formula	space group	system	functional	remark	result
WCuAl	Imma	on the lattice of TaCuAl	DFT-r2SCAN	-	intrinsic resistivity at 300 K 40.4 micro-ohm cm
PNO	Cc	-	DFT-r2SCAN	without LO-TO splitting	highest Γ-point phonon frequency 1310 cm-1
TiHfSi	P4/nmm	-	DFT-r2SCAN	-	ρ 8.233 g/cm^3; mean NN distance 2.692 angstrom; unit-cell parameter a 3.759 angstrom; c-axis lattice parameter 7.264 angstrom; d$_{min}$(Ti–any atom) 2.658 angstrom
Ir$_{2}$TaB$_{4}$	Immm	-	DFT-HSE06	-	V/N 9.6 Å3/atom
YHOSe	P2$_{1}$/m	-	MACE-MPA-0 (machine-learned potential)	-	shear modulus (VRH average) 26.65 GPa; E$_{VRH}$ 69.23 GPa; Hill-averaged Poisson ratio 0.299; longitudinal wave speed c$_{L}$ in a polycrystal 4.561 km s⁻¹; transverse wave speed c$_{T}$ in a polycrystalline solid 2.443 km s⁻¹; θ$_{D}$^el 314.7 K
AlInWO6	P312	-	HSE12+SOC	-	calculated E$_{g}$ 4.11 eV
SnGaLa$_{2}$	Amm2	same cell size and shape as Sr$_{2}$GaSn	DFT-PBEsol	-	intrinsic resistivity at 300 K 106.5 micro-ohm cm
ThLaN$_{2}$I	P2$_{1}$/m	under 2 GPa	DFT-r2SCAN	-	calculated minimum direct band gap 2.570 eV
ZrTi2Se6	R-3	+4.5% biaxial strain in the (0001) plane, other dimensions held	r2SCAN+D3(BJ)	-	strain-induced change in total energy 38.80 meV/atom; mean in-plane stress σ$_{∥}$ (positive = tensile) 5.539 GPa
Al4CN2O	I-42m	-	DFT-PBEsol	-	lowest optical phonon frequency at Γ (imaginary shown as negative) 299.4 cm-1; directionally averaged lattice thermal conductivity κ$_{L}$ at 300 K 86.52 W/(m·K); lattice thermal conductivity perpendicular to the c axis at 300 K 87.35 W/(m·K); c-axis phonon thermal conductivity κ$_{ph}$ at T = 300 K 84.87 W/(m·K); mean phonon thermal conductivity κ$_{ph}$ at 300 K, excluding phonon-isotope scattering 86.65 W/(m·K)
pyrochlore Hf$_{2}$Lu$_{2}$O$_{7}$	Fd$\bar{3}$m	-	optB88-vdW	-	electron effective mass 0.53 m₀
TaMoRh6	P-6m2	-	DFT-PBEsol	-	lowest optical phonon frequency at Γ (imaginary shown as negative) 120.4 cm-1; ρ$_{ph}$(300 K) in the ab plane 13.27 micro-ohm cm; c-axis electron-phonon resistivity at 300 K 12.51 micro-ohm cm; electron-phonon coupling parameter 0.265; electronic MFP λ$_{e}$ (T = 300 K) 10.28 nm
InAuIrHf	F$\bar{4}$3m	-	rMS-RPBEl	-	ΔH$_{f}$ -0.46 eV per atom
TiPb$_{2}$Se$_{2}$S$_{2}$	Fmm2	-	DFT-r2SCAN	-	directionally averaged hole effective mass (harmonic mean) 0.538 m₀
EuMoCoP2	I-4m2	-	DFT-r2SCAN	doubtful: it relaxed to a cell whose proportions differ from the given one's by over 8%	lowest optical phonon frequency at Γ (imaginary shown as negative) 82.36 cm-1
Cd$_{3}$Mg$_{2}$S$_{5}$	I$\bar{4}$m2	-	DFT-r2SCAN	-	V/N 24.2 Å3/atom
ScBiSb$_{2}$S$_{6}$	R3m	-	SevenNet-l3i5+D3(BJ) (machine-learned potential)	-	ΔH$_{f}$ -0.77 eV per atom
RbCsIBr	Imm2	-	PET-MAD-S 1.6 (machine-learned potential)	-	ΔH$_{f}$ -1.97 eV per atom
Pt$_{6}$TiZn	P4/mmm	-	SevenNet-0 (machine-learned potential)	-	bulk modulus B$_{0}$ 209 GPa
CuC2N3	Cmcm	+1% biaxial strain in the (010) plane	HSE06+D3	-	V/N 14.6 Å3/atom
PtCoCa$_{2}$N	P4/mmm	-	PET-OMat-S (machine-learned potential)	-	lowest optical phonon frequency at Γ (imaginary shown as negative) 55.04 cm-1
AlGa$_{2}$NAs$_{2}$	I$\bar{4}$m2	-	SOGGA11	without LO-TO splitting	highest Γ-point phonon frequency 450 cm-1
Pb$_{4}$O$_{2}$F$_{2}$IBr	Cmm2	-	SevenNet-0+D3(BJ) (machine-learned potential)	-	V/N 22.7 Å3/atom
GaLuO$_{3}$	Imma	-	DFT-PBEsol	-	V/N 10.9 Å3/atom